Calculated properties

LC-ωPBE + transition-state theory with a kT/h prefactor run on near-interface Si dangling bond backed by three N, Si₃N₄ on GaN(11̄00), 4.5 Å into the amorphous Si3N4 from interface 1, total charge 0, reaction: Si• + H2 → Si-H + H (remark: one path at one site in one model; the released atom ends up bonded, not free; not checked against measurements) finished: log10 of the zero-point-energy-corrected forward reaction frequency in Hz (s⁻¹) at 125 °C = 8.3, log10 of the zero-point-energy-corrected forward reaction frequency in Hz (s⁻¹) at 400 °C = 10.4
PBEsol run on Nb_2 on clean tetragonal W₂N(001) (β-Mo₂N structure) (remark: the surface is metastable, as it has a lower form; the same calculation in r2SCAN+rVV10 missed its lab check; reactions weren't searched for, so a lower one may exist) finished: energy of the surface-bond-breaking configuration relative to the lowest-energy intact configuration = -1.25 eV
binary-encounter-Bethe (BEB) theory on G0W0 levels//ωB97X-D3(BJ) run on gaseous SiCpMe3, name: (cyclopentadienyl)trimethylsilane (remark: not checked against measurements) finished: electron ionization (EI) cross-section peak energy = 69 eV
PBEsol run on (0001)-oriented β-Si₃N₄ with 6.0 NH₂ and 6.0 NH surface species per nm², band of the scissor of NH2 bonded to Hf (mixed with the scissor of NH2 bonded to Hf and Si; 2 modes per cell) at the reacting site after the step N-HfCl2(NH2)* + NH3 → N-HfCl(NH2)2* + HCl (earlier: HfCl4 binds at N-H and loses Cl as HCl, then NH3 replaces the grafted group's Cl with NH2, releasing HCl), 1.5 nm² supercell (remark: not checked against measurements; the product may have lower forms; rough, from few k-points) finished: integrated IR absorption intensity per cell, summed over both in-plane polarisations = 37 km/mol